Calculations on ordered PbZr0.6Ti0.4O3 (R3m) with DFT-r2SCAN yield an electrons per atom (filled shells, Ti 3d) of 1.9, a band centre from the valence band top (filled shells, Ti 3d) of -3.16 eV, an electrons per atom (filled shells, O 2p) of 4.9 and a band centre from the valence band top (filled shells, O 2p) of -2.27 eV.
Calculations on Ag2PTeSe4 (P1) with r2SCAN+rVV10 yield a formation energy of -0.02 eV per atom.